DFT results

Q: What does GAM give for Cs5CuO2Te (P4/mmm) (remark: without LO-TO splitting)?
A: The highest-frequency Γ mode without LO–TO splitting is 543 cm⁻¹.